First-principles data

r²SCAN run on GdIn₃O₆ [P2/c, No. 13] (remark: the magnetic order is undecided) finished: magnetic moment per atom = 0.00 μ_B/atom
HSEsol run on BaPdO₂ [Pnma, No. 62] finished: magnetic moment per atom = 0.00 μ_B/atom
HSE06 run on NaCuO2 [Fd-3m] finished: magnetic moment per atom = 0.50 μ_B/atom
r2SCAN+U run on SrCo2GeO6 [Cmcm] finished: magnetic moment per atom = 0.00 μ_B/atom